Simulation summary

LDA (VWN) predicts that trigonal CdZnSrF₆ (space group P312, No. 149) (remark: doubtful: it includes the strain energy of another functional's geometry) has an energy of mixing from SrZn2F6 and SrCd2F6 in the P-31m structure of 5.703 meV/atom.